Simulation summary

| compound | space group | case | functional | remark | result |
|---|---|---|---|---|---|
| chalcostibite CuSbS2 | Pnma | +3.6% uniaxial strain along [100] | DFT (r2SCAN) | - | strain energy 8.115 meV atom⁻¹; uniaxial tensile stress (negative in compression) 3.388 GPa |
| Si3GeSn2 | #156 | under biaxial strain of -2.25% in the (0001) plane, other dimensions fixed | DFT (r2SCAN) | - | strain energy 14.73 meV atom⁻¹; mean in-plane normal stress in the tension-positive convention -4.290 GPa |
| rhombohedral BiBa2SbO6 | - | (0001) in-plane biaxial strain of -1% | DFT (PBEsol) | - | strain energy 2.122 meV atom⁻¹; mean in-plane normal stress in the tension-positive convention -2.180 GPa |
| ordered Sr0.5Ca0.5Bi2O4 | #8 | (100) in-plane biaxial strain of +2.4% | r²SCAN+D4 | - | strain energy 5.788 meV atom⁻¹; mean in-plane normal stress in the tension-positive convention 2.153 GPa |
| C (carbon) | #227 | uniaxial [111] strain of +2.4%, laterally clamped | PET-OMat-S (machine-learned potential) | - | strain energy 11.10 meV atom⁻¹; uniaxial tensile stress (negative in compression) 25.44 GPa |
| CdCN2 (cadmium cyanamide) | #166 | +1.5% uniaxial strain parallel to [1-100] | DFT (PBEsol) | - | strain energy 0.667 meV atom⁻¹; uniaxial tensile stress (negative in compression) 1.191 GPa |
| D1a Ni4W | - | uniaxial [100] strain of +2%, laterally clamped | CHGNet 0.3.0 (machine-learned potential) | - | strain energy 3.852 meV atom⁻¹; uniaxial tensile stress (negative in compression) 5.471 GPa |
| Zn3Se2Te | Imm2 | -1.5% biaxial strain in the (001) plane | DFT (PBEsol) | - | strain energy 2.605 meV atom⁻¹; mean in-plane normal stress in the tension-positive convention -1.173 GPa |
| SnSi7 | P-4m2 | -0.5% biaxial strain in the (001) plane | TPSS | - | strain energy 0.556 meV atom⁻¹; mean in-plane normal stress in the tension-positive convention -0.766 GPa |
| Sn3Pb3S2Se4 | #164 | +2.25% uniaxial strain parallel to [1-100] | DFT (r2SCAN) | - | strain energy 2.666 meV atom⁻¹; uniaxial tensile stress (negative in compression) 1.393 GPa |
| CaS (calcium sulfide) | #194 | -0.5% uniaxial strain parallel to [11-20] | DFT (r2SCAN) | - | strain energy 0.201 meV atom⁻¹; uniaxial tensile stress (negative in compression) -0.474 GPa |
| double perovskite ScBa2SbO6 | - | (001) in-plane biaxial strain of +0.75% | DFT (PBEsol) | - | strain energy 1.467 meV atom⁻¹; mean in-plane normal stress in the tension-positive convention 2.249 GPa |
| Mg4RbP2As | #123 | +2.4% uniaxial strain parallel to [100] | PBEsol+D3(BJ) | - | strain energy 3.782 meV atom⁻¹; uniaxial tensile stress (negative in compression) 2.105 GPa |
| ordered Mg0.25Cd0.5Hg0.25Se | #121 | (001) in-plane biaxial strain of -2.4% | DFT (LDA) | - | strain energy 4.532 meV atom⁻¹; mean in-plane normal stress in the tension-positive convention -1.132 GPa |
| MnCo4Fe | #191 | +2.4% uniaxial strain parallel to [0001] | SevenNet-0 (machine-learned potential) | - | strain energy 5.045 meV atom⁻¹; uniaxial tensile stress (negative in compression) 6.040 GPa |
| Ga2MgGeN4 | #121 | -0.5% uniaxial strain parallel to [001] | DFT (PBEsol) | - | strain energy 0.121 meV atom⁻¹; uniaxial tensile stress (negative in compression) -0.606 GPa |
| Hg3SSe2 | #156 | -2.4% uniaxial strain parallel to [11-20] | GAM | - | strain energy 2.098 meV atom⁻¹; uniaxial tensile stress (negative in compression) -0.867 GPa |
| Ga2Se2Te | #109 | (100) in-plane biaxial strain of +4.5% | BLYP | - | strain energy 16.29 meV atom⁻¹; mean in-plane normal stress in the tension-positive convention 1.716 GPa |
| LiAuH2 | R-3m | -1.5% uniaxial strain along [0001] | optB88-vdW | - | strain energy 0.665 meV atom⁻¹; uniaxial tensile stress (negative in compression) -1.314 GPa |
| Mo (molybdenum) | #229 | (111) in-plane biaxial strain of +1.6% | OFR2 | doubtful | strain energy 10.54 meV atom⁻¹ |
| TiSrSi2O7 | #63 | +1.5% uniaxial strain parallel to [001] | DFT (PBEsol) | - | strain energy 2.105 meV atom⁻¹; uniaxial tensile stress (negative in compression) 3.625 GPa |
| GaNbF6 | #149 | under biaxial strain of +1.6% in the (0001) plane, other dimensions fixed | DFT (PBEsol) | - | strain energy 0.495 meV atom⁻¹; mean in-plane normal stress in the tension-positive convention 0.259 GPa |
| ordered Si0.5Ge0.25Sn0.25 | #160 | (0001) in-plane biaxial strain of +1.6% | DFT (r2SCAN) | - | strain energy 6.027 meV atom⁻¹; mean in-plane normal stress in the tension-positive convention 2.532 GPa |
| Sn2O3 (tin sesquioxide) | #14 | under biaxial strain of -2.25% in the (001) plane, other dimensions fixed | DFT (r2SCAN) | - | strain energy 12.57 meV atom⁻¹; mean in-plane normal stress in the tension-positive convention -6.701 GPa |